Compound	Symmetry	System	Method	Remark	Result
amorphous multicomponent oxide with In, Ga and Zn cations in a mole ratio of 1:2:1	-	O atom (bonded to 1 In and 2 Ga; 3.04 Å from the defect) at an O vacancy holding one H (charge +1; as H on metal; the missing O was bonded to 2 In and 1 Ga; nearest metals Ga at 1.9 Å, In at 2.3 Å, In at 2.3 Å, Zn at 3.0 Å and In at 3.7 Å)	LAK on r²SCAN geometries	such values missed their lab check; a learned potential made the glass	electric quadrupole coupling constant C_Q of the O-17 nucleus 5.42 MHz
reaction Ni(CH2CHCH2)(Cp)* → Ni(CH2CHCH)(Cp)* + H* on Ni/Si-terminated NiSi(111) precovered with 2.6 H per nm²	-	1.16 nm² cell	harmonic transition-state theory on RPBE//rev-vdW-DF2	the layer rearranges into a higher form than its reference, and a lower one may exist; the surface itself rearranges; may be too fast, as any rise to the separated fragments isn't counted; the reactant is unbound in this method, so this means little	200 °C forward rate constant, log10(k/s⁻¹) -1.1; 300 °C forward rate constant, log10(k/s⁻¹) 1.3; 400 °C forward rate constant, log10(k/s⁻¹) 3.0
the reaction Ti(cyclo[CCHCHCHCH])(CH3)2(Cp)* → Ti(CH3)2(Cp)* + cyclo[CCHCHCHCH]* on Si/Ti-terminated Ti5Si3(0001)	-	-	harmonic transition-state theory on r²SCAN+rVV10//rev-vdW-DF2	the same calculation in rev-vdW-DF2 missed its lab check on barriers; run without spin, with rev-vdW-DF2's change with spin added; the program warned about an electronic state	log10 of the site-normalized backward rate constant in s⁻¹ at unit coverages, 300 °C -16.3
zincblende gallium(III) arsenide	F-43m, No. 216	Pd-on-Ga substitution, charge -1, spin 1, about C3v symmetry, nucleus: Ga with 4 As at 2.45 to 2.47 Å, 3.95 Å from the atom with the most spin, mean of 6 alike	PBEsol on HSE06 geometries	the ground state is unsure; sensitive to the k-mesh	net spin within the atom's Voronoi cell 0.026 electrons
bare α-Al2O3 (0001) substrate	-	surface O atom (bonded to 3 Al, and to Ti of the adsorbate; 0.1 Å below the adsorbate-free surface's top heavy atom; O-Al 1.83 to 2.07 Å, O-adsorbate Ti 1.97 Å; one of 2 alike) beside intact adsorbed TiBr4, coverage 0.73 per nm²	PBEsol ΔSCF on r²SCAN+rVV10 geometries	its lab check passed, but had no case like this; partly dissociated, with a bond stretched by over 18%	O 1s BE (vs. E_vac of the adsorbate-free surface, one-point calibration to experiment) 536.38 eV; O 1s core-level shift with respect to the substrate line 0.92 eV
aluminum nitride	F-43m, No. 216	in tension along [100], other stresses relaxed	r²SCAN	-	dilatation at 1% applied strain in tension 0.3 %; dilatation at 2.5% applied strain in tension 0.8 %; dilatation at 5% applied strain in tension 1.8 %; dilatation at 7.5% applied strain in tension 2.8 %; dilatation at 10% applied strain in tension 4.0 %; dilatation at 12.5% applied strain in tension 5.3 %
bare (110) surface of NiAl	-	ordered monolayer of the thiol C11H24OS (R-SH → RS* + ½ H2, R = 11-hydroxyundecyl), 3.46 molecules per nm², 2 per cell	BEEF-vdW on rev-vdW-DF2 geometries	this kind of calculation missed its lab check; such changes were mostly too negative	work function shift ΔΦ on coating -1.39 eV
dissociation of adsorbed HCHO into adsorbed CH2 and O on C2H5-precovered Ru(0001) (5.9 C2H5 per nm²)	-	1.02 nm² cell	r²SCAN+rVV10//rev-vdW-DF2	not checked against measurements; the layer rearranges into a higher form than its reference, and a lower one may exist	reaction energy for separately adsorbed reactants and products -1.27 eV
In-Zn-O in the amorphous phase (In:Zn at. ratio 1:2)	-	O atom (neighbours Zn at 1.96 Å (which has 4 O), Zn at 1.98 Å (4 O), Zn at 2.01 Å (5 O), In at 2.12 Å (4 O); 3.17 Å from the defect) at an O vacancy with one H 2.0 Å away (charge 0; as H on metal; the missing O was bonded to 2 In and 2 Zn; the metals nearest to the vacant site are Zn at 1.9 Å, In at 2.0 Å, In at 2.2 Å, Zn at 3.0 Å and Zn at 3.3 Å)	HSE06 on r²SCAN geometries	not checked against measurements; a learned potential made the glass; it may ionize in a larger cell; this form is never the stable one in HSE06	¹⁷O isotropic hyperfine coupling constant -45.1 MHz; ¹⁷O hyperfine tensor eigenvalue closest to zero -35.4 MHz; intermediate-magnitude principal component of the oxygen-17 hyperfine interaction -35.4 MHz; largest-magnitude ¹⁷O A-tensor principal component -64.6 MHz
amorphous Ga-Zn oxide (Ga:Zn = 1:1)	-	O atom (bonded to 3 Ga; 3.66 Å from the defect) at an O vacancy (charge 0; the missing O was bonded to 3 Ga; nearest metals Ga at 1.5 Å, Ga at 1.9 Å, Ga at 2.1 Å, Zn at 3.2 Å and Zn at 3.6 Å)	r²SCAN	such values missed their lab check; a learned potential made the glass; includes a lasting rearrangement of the glass	electric quadrupole coupling constant C_Q of the O-17 nucleus 5.68 MHz; EFG tensor asymmetry 0.55
180° domain wall on the (11-20) plane in wurtzite Zn0.750Be0.250O	-	the armchair inversion boundary, one random arrangement of 240 sites	PBEsol on r²SCAN+rVV10 geometries	not checked against measurements	domain-wall energy 212 mJ/m²; mean domain-wall motion barrier (rigid planar wall, one step) 174 mJ/m²
α-quartz SiO2(10-10) at 7.6 vicinal silanol groups/nm²	-	etch step (*O)2SiF2 + H2O(g) → (*O)SiF2(OH) + *OH (H2O breaking the Si-O back bond; once the site has reacted with 1 HF), 1.31 nm² cell	HSE06-D3(BJ)//r²SCAN+rVV10 with a ωB97M-V cluster correction	not checked against measurements	reactant adsorption energy (negative if bound) -0.67 eV; reaction energy ΔE_r (product relative to isolated reactants) -0.39 eV
AlSb (space group F-43m) doped with 2.7×10²⁰ cm⁻³ Mg occupying 1.56% of the Al sublattice	-	periodic array of neutral dopants, at the undoped r2SCAN+rVV10 lattice, no spin-orbit coupling	r²SCAN	not checked against measurements	Fermi level penetration into the valence band (rigid bands of the pure host, same hole density) 0.110 eV; density of states at E_F with the host bands unperturbed and E_F shifted to give the same hole concentration 3.7e+21 per eV per cm³
ferroelectric o-phase (Pca21) HfO2 (001) layer between two grounded Ti-terminated TiN (111) contacts	-	8 cation planes thick, rock-salt TiN strained to fit the film, abrupt single-domain model, polarization counted from cubic fluorite, with 1 O added for each outermost cation at its top interface, polarized toward the top interface, planes counted from the interface that the polarization points away from	r²SCAN+rVV10	not checked against measurements	average atoms-in-molecules (AIM) charge per cation in cation layer 1 2.16 e; average atoms-in-molecules (AIM) charge per cation in cation layer 2 2.65 e; average atoms-in-molecules (AIM) charge per cation in cation layer 3 2.65 e; average atoms-in-molecules (AIM) charge per cation in cation layer 4 2.66 e; average atoms-in-molecules (AIM) charge per cation in cation layer 5 2.66 e; average atoms-in-molecules (AIM) charge per cation in cation layer 6 2.65 e
MgCp2 adsorbed on Si(111), with one Cl on each top Si atom	-	coverage 0.87 per nm², intact	r²SCAN+rVV10	-	E_def(surface) 0.00 eV; adsorbate distortion energy 0.00 eV; interaction energy of the deformed adsorbate and surface -0.41 eV; E_ads,nl (nonlocal dispersion part of the adsorption energy) -0.31 eV
Zn/O co-substituted wurtzite AlN (4.17% of cation sites Zn, 4.17% of anion sites O)	-	stress-free, one quasi-random Al46Zn2N46O2 cell, uniform polarization reversal through the layered hexagonal structure	HSE06 on r²SCAN+rVV10 geometries	not checked against measurements	ferroelectric switching barrier 222.5 meV per formula unit
near-interface Se vacancy with one extra F atom in the a-HfO2/1L WSe2 stack	-	1.6 Å into the monolayer WSe2 from interface 1	HISS	one site in one model; shallow levels aren't counted; includes a wider rearrangement of the stack; its depth differs with its charge	ground-state defect charge q with ε_F at the monolayer WSe2 conduction-band minimum -3 e
intermediate in the aqueous cleavage of the Si-H bond of SiH3-H by HF2⁻ with NH4⁺	-	3 further explicit waters, etchant at 1 mol/L, its parts already together, associative path; at this point: adduct	ωB97M-V/SMD//B3LYP-D4	-	Si-H Wiberg bond order (bond to the leaving group) 0.92; IAO partial charge of the central Si 0.70 e; IAO charge q(H) of the leaving atom -0.20 e; new-bond Si–F Wiberg index 0.28
amorphous phase of TiO2	-	reaction Ti-O + H2S → Ti-SH + H-O of one molecule with one Ti-O bond, at one 1.96 Å bond picked as typical, with the attacked Ti bonded to 6 O, and the leaving O to 3 Ti at angles of 99° and 102° to the bond	rev-vdW-DF2 on r²SCAN+rVV10 geometries	not checked against measurements; a learned potential made the glass; other bonds change too; the search is unsure in glasses with a metal	energy of the pre-reaction complex relative to the gas-phase molecule and the bare glass 2.53 eV
Mn/Ni(100) (single adatom)	-	-	transition-state theory on r²SCAN+rVV10 with RPBE's prefactor	this method missed its lab check on barriers	surface-diffusion hop rate per path, lowest-barrier direction, 25 °C 7500 s⁻¹; surface-diffusion hop rate per path, lowest-barrier direction, 100 °C 400000 s⁻¹; surface-diffusion hop rate per path, lowest-barrier direction, 250 °C 3.8e+07 s⁻¹; surface-diffusion hop rate per path, lowest-barrier direction, 400 °C 4.7e+08 s⁻¹
O-covered Ir(111) (0.25 ML, fcc sites, 2×2)	-	Cl atom (in Cl4Ta; bonded to Ta, and to Ir of the surface; Cl-Ta 2.79 Å, Cl-surface Ir 2.37 Å) of reacted TaCl5 (split into Cl4Ta (on Ir and O) and Cl (on Ir)), coverage 0.98 per nm²	PBEsol ΔSCF on r²SCAN+rVV10 geometries	not checked against measurements; other products may be lower	ΔE_B(Cl 2p3/2) + Φ(adsorbate-free surface), relative to the average over 5 Cl bonded to Ta in gaseous TaCl5 -2.50 eV
hexagonal lanthanum(III) oxide	-	O–Y defect pair (O_{i}–Y_{La}), charge -1, spin 1/2, about Cs symmetry, nucleus: La with 7 O at 2.38 to 2.84 Å, 3.55 Å from the atom with the most spin, mean of 2 alike	HSE	this charge is never the stable one; the isotropic part lacks core polarization	smallest-magnitude principal value of the ¹³⁹La hyperfine tensor -8.93 MHz; ¹³⁹La A-tensor principal component (intermediate in magnitude) -12.0 MHz; lanthanum-139 principal hyperfine constant A_zz (largest in magnitude) -13.3 MHz
gas-phase dissociation LaH(OiPr)2 → LaH(OiPr) + OiPr	-	-	B2GP-PLYP-D3(BJ)//ωB97X-D3(BJ)	not checked against measurements	bond dissociation energy (BDE) at 0 K 4.89 eV
ordinary Ga–O bond near the interface between the HfO2 film and the GaN(0001) surface	-	0.0 Å into the GaN from interface 1, the Ga face, (0001), of GaN against HfO2, total charge 0, reaction: among the atoms of Ga-O + H2, a step that breaks O-Hf, O-Hf, Hf-O, Hf-O, Hf-H, Hf-O, O-Hf and H-H and forms O-H, O-Hf, Hf-O, O-Hf, Hf-O, Hf-O, Hf-H and Hf-O	r²SCAN	one path at one site in one model; may include a change elsewhere in the stack; not checked against measurements	total-energy change from initial to final state -0.10 eV
Co(CH2CHCH2)(CO)3(ads) on (Co,Si)-terminated CoSi(100) with N(CH3)2(ads) already present at 2.6 nm⁻²	-	1.56 nm² cell	optB88-vdW//rev-vdW-DF2	the same calculation in rev-vdW-DF2 missed its lab check on clean surfaces; an adsorbed state may be short-lived	surface binding energy of the adsorbate, E_b (negative if bound) -1.62 eV; ΔΔE_ads vs. clean surface (positive = weaker binding) 0.32 eV
PtSe2-supported SnSSe layer (S-Sn-Se bottom to top) in AbC BcA registry	-	sites lettered from the bottom, anions in capitals, strained to a common lattice	LDA	not checked against measurements	E − E(AbC AbC) 25.02 meV per unit cell; interlayer distance between facing atomic planes 2.727 angstrom; electrostatic potential step Δφ across the slab (vacuum above minus below) 200.5 mV; ω_shear (rigid layers) 19.1 cm-1; out-of-plane rigid-layer mode frequency 33.6 cm-1
In-Zn-O in the amorphous phase (In:Zn at. ratio 2:1)	-	O atom (bonded to 4 In; 3.00 Å from the defect) at interstitial H (charge -1; as H on metal; nearest metals Zn at 2.0 Å, In at 2.0 Å, Zn at 2.0 Å, Zn at 2.3 Å and Zn at 3.1 Å)	r²SCAN	not checked against measurements; a learned potential made the glass; it may ionize in a larger cell; usually not the lowest form at this charge; without the cell's charged background, about 0.2 eV higher per unit of positive charge; with the core hole its sign may differ	O 1s binding energy shift in the initial-state approximation, relative to the O mean in the pristine film -0.60 eV; initial-state contribution to the O 1s binding energy shift, referenced to the same atom with no defect present -0.12 eV
amorphous multicomponent oxide with In, Ga and Zn cations in a mole ratio of 2:1:3	-	Zn atom (bonded to 3 O; to 4 O without the defect; 1.94 Å from the defect) at an O vacancy (charge 0; the missing O was bonded to 1 In and 3 Zn; nearest metals In at 1.4 Å, Zn at 1.9 Å, Zn at 2.0 Å, Zn at 2.2 Å and Zn at 3.2 Å)	LAK on r²SCAN geometries	such values missed their lab check; a learned potential made the glass	C_Q (e²qQ/h) of ⁶⁷Zn -15.6 MHz
4H-silicon carbide	-	Pt interstitial, 4H polytype, neutral, 1e20 defects/cm³, 300 K, relaxation-time approximation	r²SCAN + T-matrix and Boltzmann transport	this method missed its lab check	50% accumulation frequency of the lattice thermal conductivity 4.4 THz; MFP below which phonons contribute 50% of the lattice thermal conductivity 82 nm
Ge(110), with one H on each top Ge atom	-	etch step (*Ge)(*GeH)2Ge(NH2) + HF(g) → (*Ge)(*GeH)GeF(NH2) + *GeH2 (HF breaking the Ge-Ge chain bond), 1.36 nm² cell	HSE06-D3(BJ)//r²SCAN+rVV10 with a ωB97M-V cluster correction	not checked against measurements	reactant adsorption energy (negative if bound) -0.57 eV; reaction energy ΔE_r (product relative to isolated reactants) 0.75 eV
adsorbed SiH2I on the Ni-terminated δ-phase Ni2Si(100) slab (lattice parameters b < a < c) with a preadsorbed PF3 coverage of 2.9 nm⁻²	-	1.05 nm² cell	rev-vdW-DF2	the layer rearranges into a higher form than its reference, and a lower one may exist	net Bader charge of the adsorbate 0.19 e; adsorption-induced work function change -0.31 eV; highest-frequency harmonic mode of the adsorbate 2123 cm-1
CH3N(CH2)CH3* dissociating to CH3N(CH2)CH2* + H* on Al/Cu-terminated θ-CuAl2(101)	-	-	harmonic transition-state theory on r²SCAN+rVV10//rev-vdW-DF2	the same calculation in rev-vdW-DF2 missed its lab check on barriers	200 °C forward rate constant, log10(k/s⁻¹) 3.6; 300 °C forward rate constant, log10(k/s⁻¹) 5.4; 400 °C forward rate constant, log10(k/s⁻¹) 6.7; log10 of the site-normalized backward rate constant in s⁻¹ at unit coverages, 300 °C 8.9